| Crystal | Space group | Theory | Result | experiment |
|---|---|---|---|---|
| InSb2S4Cl | C2/m | r2SCAN+rVV10 | ρ 3.51 g/cm3; E_compound − E_competing phases 60 meV atom⁻¹; cohesive energy (E_coh) 3.29 eV per atom | - |
| Rb3C6F2 | P-3m1 | r2SCAN | ρ 3.29 g/cm3; E_compound − E_competing phases 22 meV atom⁻¹; cohesive energy (E_coh) 5.57 eV per atom; electronic density of states at the Fermi level N(EF) 0.20 per eV per atom | - |
| BaCo(SO4)2 | C2/m | r2SCAN+U | ρ 3.85 g/cm3; E_compound − E_competing phases 19 meV atom⁻¹ | - |
| Li5Ni4GaTi2O12 | C2 | r2SCAN | ρ 4.93 g/cm3; E_compound − E_competing phases 29 meV atom⁻¹; cohesive energy (E_coh) 5.20 eV per atom | - |
| HgBr2 | P-3m1 | r2SCAN+rVV10 | ρ 6.80 g/cm3; E_compound − E_competing phases 19 meV atom⁻¹; cohesive energy (E_coh) 1.76 eV per atom | HgBr2 (Cmc21): density 5.92 g/cm³ (specific gravity), cohesive energy 1.57 eV per atom (heats of formation) |
| ScW2C3 | P6_3/mmc | PBEsol | ρ 11.73 g/cm3; E_compound − E_competing phases 112 meV atom⁻¹; electronic density of states at the Fermi level N(EF) 0.42 per eV per atom | - |
| AlTa3N4 | Pm-3m | r2SCAN | ρ 12.57 g/cm3; E_compound − E_competing phases 570 meV atom⁻¹; cohesive energy (E_coh) 6.68 eV per atom; electronic density of states at the Fermi level N(EF) 0.44 per eV per atom | - |
| Pt2TiO6 | Pbcn | r2SCAN | ρ 9.30 g/cm3; E_compound − E_competing phases 32 meV atom⁻¹; cohesive energy (E_coh) 5.17 eV per atom | - |